Calculated properties

tetragonal AlIn2Sb3 (space group I-4m2) / PBEsol / calculated electronic band gap 0.18 eV
cubic Ca6HfS8 (space group Fm-3m) / r2SCAN / lowest optical phonon frequency at Γ (imaginary shown as negative) 95.01 cm^-1 / direction-averaged lattice contribution to the thermal conductivity at 300 K 5.636 W m⁻¹ K⁻¹ / average κL at 300 K (isotopically pure) 5.740 W m⁻¹ K⁻¹
trigonal C2Ga2Mo3V (space group P3m1) / r2SCAN+SOC / ΔEf -0.27 eV atom⁻¹
tetragonal Sn2YZn (space group I4/mmm) / r2SCAN / N(E) within ~0.2 eV of EF 0.366 states/eV per atom / mean Fermi speed 8.830 10⁵ m/s / intraband plasma frequency ωp (isotropic average) 5.892 eV / basal-plane Drude plasma energy ħω_p 6.210 eV / intraband plasma frequency ωp (E ∥ c) 5.198 eV / directionally averaged resistivity–mean free path product 13.90 10⁻¹⁶ Ω m²